Calculated properties

- HfCrAs2 (P-3m1, No. 164), (0001) in-plane biaxial strain of -2%: r²SCAN εzz (z normal to the (0001) plane) 1.619 %
- In5N2P2As (R3m, No. 160), (0001) in-plane biaxial strain of +0.8%: r²SCAN εzz (z normal to the (0001) plane) -0.495 %
- CsTlO2 (R-3m), -1.5% biaxial strain in the (0001) plane: r²SCAN εzz (z normal to the (0001) plane) 0.918 %
- LuCaNaH6 (P-6, No. 174), (0001) in-plane biaxial strain of -1%: r²SCAN εzz (z normal to the (0001) plane) 0.329 %
- ordered Zn0.2Cd0.8S0.4Se0.6 (R3m, No. 160), (0001) in-plane biaxial strain of -2%: HSE06 εzz (z normal to the (0001) plane) 1.566 %
- SrLaPSe (R3m), +1.6% biaxial strain in the (0001) plane: r²SCAN εzz (z normal to the (0001) plane) -1.268 %
- CsBrF2 (R-3m, No. 166), (0001) in-plane biaxial strain of +1.5%: r²SCAN εzz (z normal to the (0001) plane) -0.777 %
- ordered Ge0.25Si0.75 (P3m1, No. 156), (0001) in-plane biaxial strain of -2.4%: r²SCAN εzz (z normal to the (0001) plane) 0.763 %
- Sn4Si3C (P3m1, No. 156), (0001) in-plane biaxial strain of +2.25%: r²SCAN εzz (z normal to the (0001) plane) -0.767 %
- Ba3B2Ti3O12 (P-62m, No. 189), (0001) in-plane biaxial strain of +0.8%: r²SCAN εzz (z normal to the (0001) plane) -0.628 %
- GaBNP (P3m1, No. 156), (0001) in-plane biaxial strain of -3.6%: GGA-PBEsol εzz (z normal to the (0001) plane) 0.865 %
- D019 Co3W (P63/mmc, No. 194), (0001) in-plane biaxial strain of -2%: r²SCAN εzz (z normal to the (0001) plane) 1.192 %
- BiLiS2 (R-3m, No. 166), (0001) in-plane biaxial strain of -0.75%: r²SCAN εzz (z normal to the (0001) plane) 0.502 %
- IrSrGe2 (R-3m, No. 166), (0001) in-plane biaxial strain of +2.25%: GGA-PBEsol εzz (z normal to the (0001) plane) -2.032 %
- Sn2ZrS5Se (P3m1, No. 156), (0001) in-plane biaxial strain of +1.6%: r2SCAN+D3(BJ) εzz (z normal to the (0001) plane) -1.081 %
- La2Ni3Ge (P-6m2), +0.5% biaxial strain in the (0001) plane: r²SCAN εzz (z normal to the (0001) plane) -0.510 %
- Ga2In5P5As2 (R3m, No. 160), (0001) in-plane biaxial strain of -0.75%: HSE06 εzz (z normal to the (0001) plane) 0.402 %
- ZrIn2F6 (P-3m1, No. 164), (0001) in-plane biaxial strain of -3.6%: r2SCAN+rVV10 εzz (z normal to the (0001) plane) 3.696 %
- TiCsO6I (P312, No. 149), (0001) in-plane biaxial strain of -3%: r²SCAN εzz (z normal to the (0001) plane) 1.965 %
- 8H-SiC (P63mc, No. 186), (0001) in-plane biaxial strain of +1%: r²SCAN εzz (z normal to the (0001) plane) -0.170 %
- Mn2CaAs2 (P-3m1, No. 164), (0001) in-plane biaxial strain of +2%: r²SCAN (remark: not the ground state) εzz (z normal to the (0001) plane) -1.270 %
- wurtzite AlP (P63mc), +1.6% biaxial strain in the (0001) plane: r²SCAN εzz (z normal to the (0001) plane) -0.722 %
- Lu2MgGeO6 (R3, No. 146), (0001) in-plane biaxial strain of +1.2%: r²SCAN εzz (z normal to the (0001) plane) -1.003 %
- SnGa2Ni2 (P-3m1, No. 164), (0001) in-plane biaxial strain of -4.5%: r²SCAN εzz (z normal to the (0001) plane) 4.461 %
- AlTiO3 (R-3, No. 148), (0001) in-plane biaxial strain of +1%: r²SCAN εzz (z normal to the (0001) plane) -0.737 %
- HfZrNbTe6 (P3m1), +0.8% biaxial strain in the (0001) plane: r2SCAN+rVV10 εzz (z normal to the (0001) plane) -0.502 %
- ordered ScTe0.5S0.5 (P63/mmc, No. 194), (0001) in-plane biaxial strain of -3.6%: r²SCAN εzz (z normal to the (0001) plane) 2.927 %
- Al2In4AsSb5 (P3m1, No. 156), (0001) in-plane biaxial strain of +2%: r²SCAN εzz (z normal to the (0001) plane) -1.157 %
- CoPtO2 delafossite, (0001) in-plane biaxial strain of +1.2%: r²SCAN εzz (z normal to the (0001) plane) -0.518 %
- delafossite LaCuO2 (R-3m), -2.4% biaxial strain in the (0001) plane: HSE06 εzz (z normal to the (0001) plane) 1.773 %
- MgCdSSe (R3m), -0.75% biaxial strain in the (0001) plane: r²SCAN εzz (z normal to the (0001) plane) 0.613 %
- Rh3BaB2 (P6/mmm, No. 191), (0001) in-plane biaxial strain of +2%: r²SCAN εzz (z normal to the (0001) plane) -0.921 %